Computed values

Q: What does B2GP-PLYP-D3(BJ)//ωB97X-D3(BJ) give for the gas-phase dissociative ionization e⁻ + SnClBr3 → SnBr3 + Cl⁺ + 2 e⁻ (remark: not checked against measurements)?
A: The 0 K thermochemical limit for the reaction is 16.29 eV.

Task: estimate the ωB97M-V//ωB97X-D3(BJ) result for dissociative ionization of gaseous FeI by electron impact to form Fe⁺ + I + 2 e⁻ (remark: not checked against measurements; includes a large, rough spin-orbit shift; a ground state's spin is unsure).
Answer: 0 K thermochemical limit for the reaction 10.01 eV

Task: estimate the B2GP-PLYP-D3(BJ)//ωB97X-D3(BJ) result for the gas-phase dissociative ionization e⁻ + FeCp(SiH3)(CO)2 → FeCp(SiH3)(CO)⁺ (rearranged) + CO + 2 e⁻ (remark: not checked against measurements; the double hybrid and the other functionals disagree; a ground state's spin is unsure; spin-contaminated).
Answer: 0 K thermochemical limit for the reaction 9.97 eV

Q: What does r²SCAN-D4//ωB97X-D3(BJ) give for the gas-phase dissociative ionization e⁻ + ZrCl2(OH)2 → ZrCl(OH)2 + Cl⁺ + 2 e⁻ (remark: not checked against measurements)?
A: The 0 K thermochemical limit for the reaction is 18.10 eV.